Computed values

GaEt3 adsorbed on fluorinated monoclinic HfO2(-111), with 18.3 F per nm², coverage 0.76 per nm², intact; RPBE-D3//r²SCAN+rVV10 (remark: not checked against measurements; the surface is metastable, as it has a lower form); adsorption energy (negative if bound) -0.62 eV
H₂S on fluorinated wurtzite ZnO(0001) (5.6 bridging F/nm²), associative (non-dissociative) adsorption at 0.92 nm⁻²; HSE06-D3//r²SCAN+rVV10 (remark: not checked against measurements; the slab has an unscreened polarization field; at best metastable, as a reacted form is lower in r2SCAN+rVV10); adsorption energy (negative if bound) -0.81 eV